Simulation summary

We ran r2SCAN+rVV10 on substitutional Zr_Hf defect at the (010) 180° domain wall of Pca2_1 Hf₀.₅Zr₀.₅O₂ (tetragonal mode flipped at the wall with zero polar-layer shift (local Pbca stacking), (001)-layered cations, defect charge 0, located at (0, 0, 0) of the nonpolar prototype cell, areal defect density 1/(53 Å²)) and found that its d_min(Zr) at the lowest-energy domain-wall site is 2.05 angstrom, its q_Bader(Zr) at the most stable domain-wall site is 2.69 e, its minimum bond length at Zr in the domain where the defect is lowest in energy is 2.04 angstrom and its Zr Bader charge in the more stable domain is 2.69 e.